With r²SCAN+rVV10, we obtain for the (11-26) surface of PbBiTe3 (R-3) a workfunction of 4.65 eV.
With r²SCAN+rVV10, we obtain for monoclinic Sn3S5 (Cc, no. 9) an enthalpy of formation of -0.37 eV/atom.